Simulation summary

crystal	symmetry	case	functional	remark	result	lab value
Sn2S3Se	#2	two-dimensional structure, 2 ML	r2SCAN+rVV10	doubtful	harmonic average of the effective mass of holes over crystal directions 0.480 mₑ	-
(010) Ca2Pd2Ga surface	#15	11.3 Å slab	HSE	doubtful: it includes the strain energy of another functional's geometry	surface energy 1.01 J m-2	-
Ca2Pd3Si	R-3m	neutral Ca-on-Pd antisite, 24-atom cell, from the pure elements	GGA-PBEsol	-	formation energy 2.55 eV	-
(100) Zn2Sn2GeO8 surface	#12	5.2 Å slab	HSE06@PBE	-	calculated Eg (direct) 4.103 eV	-
Tl3AlGa2Se4Te2	#8	-	PET-OMAD-S+D3(BJ) (machine-learned potential)	-	bulk modulus K 34 GPa	-
(101) bismuth orthoniobate surface	#88	9.6 Å slab	vdW-DF3-opt2	-	VBM depth below vacuum 6.23 eV	-
Mg6AgAl	#139	-	GGA-PBEsol	without LO-TO splitting	highest-frequency Γ mode without LO–TO splitting 269 1/cm	-
(110) In2AlAs3 surface	#36	8.2 Å slab	HSE	-	VBM depth below vacuum 5.69 eV	-
Co2Ni	#141	-	PBEsol+SOC	-	magnetic moment per atom 1.30 μ_B/atom	-
delafossite silver aluminium oxide	#166	O-site P (P_O), 1/26 substitution	AM05	-	total spin magnetic moment of the cell 0.998 Bohr magnetons; maximum local spin moment 0.288 Bohr magnetons	-
(11-20) LuScO2 surface	#166	6.9 Å slab	PET-OMat-S (machine-learned potential)	-	surface energy 0.96 J m-2	-
In2Al2Se3Te	Pm	-	HSE06+D3(BJ)	-	formation energy per atom -0.62 eV atom⁻¹	-
Ba2SrTaO6	#14	Sr-site K (K_Sr), 1/4 substitution	GGA-PBEsol	-	substitution energy 4.90 eV	-
KAgRuF6	#149	neutral native K interstitial (K_i), 27 atoms per supercell	HSE	-	calculated HOMO-LUMO energy gap ΔEHL 0.000 eV; total spin magnetic moment of the cell 5 Bohr magnetons; maximum local spin moment 1.177 Bohr magnetons	-
Mg2ZnSSe2	Cmc21	(100) surface, 6.2 Å film	HISS+SOC	-	calculated Eg (direct) 3.913 eV	-
Zn2Ge2SbP3	#5	-	r²SCAN	-	transverse elastic wave velocity in the polycrystal 3.188 km/s; θD from elastic constants 376.5 K	-
Cs2SnBr4I2	#139	-	GGA-PBEsol	-	mean atomic volume 37.9 Å³ per atom	-
Hf3AlCN	#164	neutral native Hf interstitial (Hf_i), 48 atoms per supercell	BEEF-vdW	-	mean density of states in a window of roughly ±0.4 eV centred on EF 0.352 states/eV per atom	-
(10-10) Co3Zn surface	#166	6.5 Å slab	GGA-PBEsol	-	calculated energy band gap 0.00 eV	-
YCu3O4	#223	-	AM05+U	-	mean density of states in a window of roughly ±0.4 eV centred on EF 0.364 states/eV per atom	-
PbSnS2	#160	-	HSE	-	calculated max. energy gap near EF 0.786 eV; calculated HOMO-LUMO energy gap ΔEHL 0.786 eV	PbSnS2 (Pnma): optical gap = 1.05 eV
Au4Ag3	Immm	-	GGA-PBEsol	-	frequency of the lowest Γ-point optical mode (negative values denote imaginary frequencies) 36.32 1/cm	-
Ca4LuB3O10	#8	neutral B monovacancy (V_B) (site 2 of 2), 36 atoms per supercell	r²SCAN	-	calculated max. energy gap near EF 3.369 eV; calculated HOMO-LUMO energy gap ΔEHL 1.052 eV	-
Al2SSe2	#44	-	HISS	-	calculated Eg (direct) 3.713 eV; harmonic average of the effective mass of holes over crystal directions 1.160 mₑ	-
Zr5TiN6	C2/m	neutral Zr vacancy (site 2 of 3), 36-atom cell, from the pure elements	GGA-PBEsol	doubtful	formation energy 3.23 eV	-
HfTaSe4	#164	neutral antisite Ta on the Hf sublattice (Ta_Hf), 36 atoms per supercell	r2SCAN+D3(BJ)	-	mean density of states in a window of roughly ±0.4 eV centred on EF 0.396 states/eV per atom	-
Al2Si2O7	-	slab cut parallel to the (010) plane, ≈12-Å-thick layer with the outermost Al substituted by Ga, indices in the ordered crystal's lattice basis	GGA-PBEsol	-	E_vac − E_CBM 3.43 eV	-
Ge2SbS3	#2	-	LDA	-	mean density of states in a window of roughly ±0.4 eV centred on EF 0.201 states/eV per atom	-
Ag6InSb	#25	neutral Ag monovacancy (V_Ag) (site 2 of 4), 32-atom host supercell, chemical potentials taken from the elemental phases	BLYP	doubtful: it includes the strain energy of another functional's geometry	formation energy -0.34 eV	-
Ca8BiSb5	#82	Sb-site Al (Al_Sb) (site 1 of 2), 1/10 substitution	AM05	-	substitution energy 2.10 eV	-
Y3IrCuNiAl3	P-6	-	r²SCAN	-	formation energy per atom -0.69 eV atom⁻¹	-
BaMg9Al3	#12	Mg-site Ag (Ag_Mg) (10-fold site), 1/36 substitution	HSE	-	substitution energy -0.49 eV	-